Computed values

[PBEsol ΔSCF on r²SCAN geometries] alpha-Al2O3, fluorine incorporated on the oxygen sublattice paired with fluorine incorporated on the oxygen sublattice (FO–FO), charge -2, atom: F with 3 Al at 1.77 to 2.31 Å, 1 F at 2.13 Å and 3 O at 2.18 to 2.27 Å, part of the defect (remark: such values missed their lab check, which had only other elements): F 1s BE shift referenced to the fluorine-on-oxygen defect with charge +1 = -4.38 eV
[r²SCAN ΔSCF on r²SCAN+rVV10 geometries] amorphous SiO2 with 4.1 Si-CH3 groups/nm², F atom (bonded to C of the surface) of reacted XeF2 (split into Xe (with no bond to the surface), CH3F (with CH3 from the slab, with no bond to the surface) and F (on Si)), coverage 0.69 per nm² (remark: not checked against measurements; one small patch, and a learned potential made the glass; other products may be lower): ΔBE(F 1s) vs. F bonded to Xe in XeF2(g) = -0.01 eV, ΔBE_initial(F 1s) vs. F bonded to Xe in XeF2(g) = -0.50 eV, final-state contribution to the F 1s core-level shift relative to F bonded to Xe in gas-phase XeF2 = 0.49 eV